Calculated properties

crystal	symmetry	case	functional	result
triclinic GeV16S24	No. 2	-	r2SCAN	formation energy -1.19 eV/atom
cubic FeHfTe	No. 216	(110) slab, no spin	r2SCAN	E_vac − E_F 3.58 eV